Task: estimate the DFT-r2SCAN result for W3Pt11 (Amm2).
Answer: small-sphere absorption in water over the 400–700 nm range 8.1 μm²/μm³ and small-sphere absorption in water over the 700–1350 nm range 3.1 μm²/μm³